1. Ge2NiSr [P2/m], neutral Ni self-interstitial (Ni_i), 32-site supercell, all Δμ = 0 relative to the elemental phases: HSE06 hybrid DFT (remark: doubtful: it includes the strain energy of another functional's geometry) formation energy 0.78 eV
2. BGe2Mn6 [P-62m], neutral Mn vacancy (V_Mn) (13-fold site), 27-site supercell, all Δμ = 0 relative to the elemental phases: DFT-LDA (remark: doubtful: it includes the strain energy of another functional's geometry) formation energy 1.11 eV
3. Hf5N6Zr [R32], neutral Zr vacancy (V_Zr), 48-site supercell, all Δμ = 0 relative to the elemental phases: DFT (PBEsol) formation energy 4.06 eV
4. Pd9AuSn2 [P4/mmm], neutral Sn-on-Pd antisite (site 1 of 4), 24-atom cell, from the pure elements: r2SCAN+D3(BJ)-ATM formation energy -1.58 eV
5. Se3YZr [P-1], neutral Zr vacancy (V_Zr), 30-site supercell, all Δμ = 0 relative to the elemental phases: HSE06 hybrid DFT (remark: doubtful: it includes the strain energy of another functional's geometry) formation energy 1.34 eV
6. NbPd12Sc3 [P4/mmm], neutral Pd vacancy (V_Pd) (site 3 of 5), 32-site supercell, all Δμ = 0 relative to the elemental phases: r2SCAN meta-GGA formation energy 2.03 eV
7. Ge2MoSi2W [Amm2], neutral Mo vacancy (V_Mo), 36-site supercell, all Δμ = 0 relative to the elemental phases: MS1 (remark: doubtful: it includes the strain energy of another functional's geometry) formation energy 2.86 eV
8. AsGa4In3Sb6 [P1], neutral In vacancy (V_In) (site 3 of 3), 28-site supercell, all Δμ = 0 relative to the elemental phases: HSE06 hybrid DFT (remark: doubtful: it includes the strain energy of another functional's geometry) formation energy 2.86 eV